DFT results

Calculations on Al2AsSb in I-42d with r²SCAN yield an electronic dielectric permittivity εel (r2SCAN meta-GGA) of 9.40.
With an independent-particle absorption spectrum (r²SCAN+rVV10, shifted to HSE06's gap), we obtain for Cu2MgSe4Si in Pmn21 (gap: HSE06, wavelength: 589, thickness: 500) a calculated energy of the absorption threshold above the fundamental gap of 0.20 eV, a refractive index at a wavelength of 589 nm of 2.80 and a 589 nm birefringence of 0.078.
Calculations on AlBBaO4 in C2 with r²SCAN yield a mean atomic volume of 15.2 A^3/atom.
Calculations on a neutral vacancy on the zinc sublattice (V_Zn) in IrTiZn2 in Fm-3m (zinc chemical potential at its upper limit) with r²SCAN yield a formation energy E_f of -1.15 eV.
With r²SCAN+rVV10, we obtain for Ag3CsNd2Te5 in Cmcm (remark: 4f moments left out) a magnetization M of 0.00 μ_B/atom.
Calculations on B2O6SnTi in R-3 with r²SCAN yield a crystal density of 4.24 g cm⁻³, an energy relative to the most stable decomposition products of 60 meV per atom and an atomization energy per atom of 6.21 eV/atom.
Calculations on CdSe5Zn4 in I-4 with r²SCAN+rVV10 yield a crystal density of 5.43 g cm⁻³, an energy relative to the most stable decomposition products of 5 meV per atom and an atomization energy per atom of 2.96 eV/atom.
Calculations on the (101) GeO8Ti3 surface in C222 with r²SCAN+rVV10 yield an electron affinity Eea calculated with a semilocal XC functional of 4.78 eV and a semilocal IP of 7.56 eV.
With the study of a defect (r²SCAN+rVV10, against HSE06's band edges), we obtain for interstitial fluorine (F_i) in HgMgSe4Zn2 in I-42m a defect formation energy E_f (EF at midgap, most favorable chemical potentials) of 1.78 eV and a midgap interstitial formation energy E_form relative to the elemental phase of -2.59 eV.
Calculations on Cd2OS in Pna21 with DD-r²SCANH with spin-orbit coupling yield a calculated band gap of 2.05 eV.
Calculations on the (001) NbSiW surface in Pnma with r²SCAN yield a work function Φ of 4.51 eV.
Calculations on a neutral vacancy on the carbon sublattice (V_C) in C2TiZr2 in C2/m with r²SCAN yield a net moment change per monovacancy (ΔM_vac) of 0.00 μ_B.
With r²SCAN, we obtain for HfTiO4 in P2/c (no spin) a mean atomic volume of 11.1 A^3/atom.
With HSE06, we obtain for ZrSi2O6 in C2/c a calculated direct gap Eg^dir of 5.92 eV.
Calculations on the (021) zirconium digermanide surface in Cmcm with r²SCAN+rVV10 yield a surface formation energy of 1.34 J m-2.
Calculations on Mg3Si2O5(OH)4 in P31m (scheme: MBD-FI, parts: layers) with HSE06 without dispersion (on r²SCAN+rVV10's structures) yield an E_exf (HSE06, no dispersion) of 19.4 meV/Å².